Calculated properties

Task: estimate the HSE06 hybrid DFT result for Ag₂BaGeTe₄ in I222, orthorhombic.
Answer: calculated band gap including spin-orbit coupling 0.06 eV

Task: estimate the r2SCAN meta-GGA result for MnO₂Se₃U₂ in I4/mmm, tetragonal.
Answer: calculated band gap including spin-orbit coupling 0.00 eV

Q: What does HSE06 hybrid DFT give for ordered NiSb₀.₅As₁.₅ in Pm, monoclinic?
A: The calculated band gap including spin-orbit coupling is 0.00 eV.

Q: What does HSE06 hybrid DFT give for Bi₂PdSb₂Sr₄ in C2/m, monoclinic?
A: The calculated band gap including spin-orbit coupling is 0.00 eV.

Task: estimate the r2SCAN+U result for NO₅Pu₃ in C2/c, monoclinic.
Answer: calculated band gap including spin-orbit coupling 0.00 eV

Task: estimate the r2SCAN meta-GGA result for HfRuSn in Pnma.
Answer: calculated band gap including spin-orbit coupling 0.00 eV

Task: estimate the r2SCAN meta-GGA result for Ga₃Pt₂ in P3̄m1, trigonal.
Answer: calculated band gap including spin-orbit coupling 0.00 eV

Q: What does r2SCAN+rVV10 give for GeSn₃Te₄Y₈ in R3̄m, rhombohedral?
A: The calculated band gap including spin-orbit coupling is 0.00 eV.

Task: estimate the r2SCAN+rVV10 result for Ag₂CuSiTe₄ in I4̄, tetragonal.
Answer: calculated band gap including spin-orbit coupling 0.00 eV

Task: estimate the r2SCAN meta-GGA result for Au₄SnY in P6/mmm, hexagonal.
Answer: calculated band gap including spin-orbit coupling 0.00 eV

Task: estimate the r2SCAN+rVV10 result for Ca₂MgTe₄Y in P2/m, monoclinic.
Answer: calculated band gap including spin-orbit coupling 0.00 eV

Task: estimate the r2SCAN meta-GGA result for Mn₅MoTa₆ in Cmmm, orthorhombic.
Answer: calculated band gap including spin-orbit coupling 0.00 eV

Task: estimate the r2SCAN meta-GGA result for AuPt₆Rh in C2/m, monoclinic.
Answer: calculated band gap including spin-orbit coupling 0.00 eV

Q: What does HSE06 hybrid DFT give for BaFGaSb in P4/nmm, tetragonal?
A: The calculated band gap including spin-orbit coupling is 0.00 eV.

Q: What does HSE06 hybrid DFT give for CaInP in P4/nmm?
A: The calculated band gap including spin-orbit coupling is 0.00 eV.

Q: What does r2SCAN meta-GGA give for hexagonal uranium sesquinitride?
A: The calculated band gap including spin-orbit coupling is 0.00 eV.